DFT results

- Hf5 In3 (No. 193), Ta_Hf (8-fold site), site fraction 1/20: DFT (PBEsol) ΔE_sub 0.4 eV
- hexagonal delafossite YCuO2, substitutional vanadium impurity at the Cu site, site fraction 1/8: DFT (PBEsol) ΔE_sub 0.7 eV
- SrYIr4 (F-43m), La substituting for Sr, 1 in 4: BLYP (remark: doubtful: it includes the strain energy of another functional's geometry) ΔE_sub -0.9 eV
- C4 Mo1 Ti1 Zr2 (No. 2), Ge_C (next to 2 Mo, 1 Ti and 3 Zr), site fraction 1/16: r2SCAN meta-GGA ΔE_sub 2.5 eV
- Ba1 Sr4 Zn1 (No. 123), Ga_Zn, site fraction 1/4: HSE06 hybrid DFT (remark: doubtful) ΔE_sub -0.5 eV
- M-YTaO4 (No. 15), Pd_Ta, site fraction 1/4: MS2 (remark: doubtful: it includes the strain energy of another functional's geometry) ΔE_sub 10.5 eV
- B1 Br2 O3 Rb1 Zn2 (No. 155), Cl_Br, site fraction 1/8: HSE06 hybrid DFT (remark: doubtful: it includes the strain energy of another functional's geometry) ΔE_sub -0.3 eV
- N3 Nb1 Ta2 (No. 194), Pb_Ta, site fraction 1/16: DFT (PBEsol) ΔE_sub 6.5 eV